First-principles data

According to PBE+D3(BJ), a 2D sheet of Bi3SbSeTe5 in Cm, #8 (3 layers) (remark: doubtful) has an electron affinity of 4.31 eV.
At the PBE0@PBE level, B2AlN3(100) surface in I-4m2, #119 (4.1 Å film) shows an ionization potential (IP) of 6.59 eV.
According to GGA-PBEsol, sulvanite VCu3S4 has an electron band mass of 1.66 m0.
At the PBE+D3(BJ) level, a 2D sheet of ordered Bi2S0.5Se0.5Te2 in C2/m, #12 (2 layers) shows an electron affinity of 4.56 eV.
According to PW91, Hf_Li in lithium in Im-3m, #229 (1 in 54) has an average DOS within approximately ±0.4 eV of the Fermi level of 0.526 states/eV per atom.
At the EAM (force field) level, Cu3Ni2(001) surface in Immm, #71 (6.2 Å film) shows a surface energy of 2.49 J/m2.
At the r2SCAN+rVV10 level, a 2D sheet of MoSeTe in P6_3mc, #186 (2 layers) (remark: doubtful) shows an electron affinity of 4.96 eV.
According to GGA-PBEsol, CoRuGeSi in P2_1, #4 has an average DOS within approximately ±0.2 eV of the Fermi level of 0.518 states/eV per atom, a spin polarization near E_F of -24.39 % and a largest atomic spin magnetic moment of 0.688 μ_B.
At the r2SCAN+D3(BJ) level, TaNbW2Se3S5 in Pm shows an average DOS within approximately ±0.4 eV of the Fermi level of 0.325 states/eV per atom and an E_mix (ref. TaNbW2Se8 and TaNbW2S8, both Pmm2) of -3.214 meV per atom.
At the GGA-PBE level, Ti3Hf3O in Cm, #8 shows an average DOS within approximately ±0.4 eV of the Fermi level of 0.857 states/eV per atom.
At the DFT-LDA level, neutral V_Sn in SnSi2Ge3 in P3m1, #156 (24-atom cell, from the pure elements) (remark: doubtful: it includes the strain energy of another functional's geometry) shows a defect formation enthalpy ΔH_f of 2.06 eV.
Experimentally, the (110) surface of ZnSe (F-43m) has an ionisation energy of 6.82 eV ((110) face, photothreshold). At the GGA-PBEsol level, zinc selenide(110) surface (11.9 Å film) shows an ionization potential (IP) of 5.67 eV.
At the PBEsol+D3 level, CdLi3(110) surface in Fm-3m, #225 (9.3 Å film) (remark: doubtful: it includes the strain energy of another functional's geometry) shows a surface energy of 0.84 J/m2.
At the GGA-PBEsol level, zinc zirconate in R3c, #161 shows a V/N of 11.6 Å^3/atom.
According to SCAN, Bi2SnSeS2 in Immm, #71 (remark: doubtful: it includes the strain energy of another functional's geometry) has an E_form of -0.13 eV per atom.
According to r²SCAN, zinc-blende Si0.5Ge0.5(110) surface (11.9 Å film, hydrogen-capped) has an electron affinity of 3.40 eV.